Pt4 Si1 Sr2 Zn3 (P-4m2) | r2SCAN meta-GGA | nearest neighbours (Pt–Si): 2.47 Å | nearest neighbours (Pt–Zn): 2.47 Å | nearest neighbours (Sr–Zn): 3.27 Å
Ca1 O6 Te1 Zr1 (P-31c) | r2SCAN meta-GGA | mean Bader basin volume (Ca): 12.6 Å³ | mean Bader basin volume (Zr): 10.3 Å³ | mean Bader basin volume (Te): 8.4 Å³ | mean Bader basin volume (O): 15.3 Å³